Calculated properties

Calculations on Cl at the Σ7 (321)[-111] symmetric tilt grain boundary in fcc Ir (one solute atom per 0.83 nm²) with DFT (r2SCAN) (remark: not checked against measurements) yield a free-surface segregation energy, ΔE_seg^FS, relative to substitutional solute in bulk Ir, for the lowest-energy site on either fracture surface (negative = segregation favored) of -6.97 eV.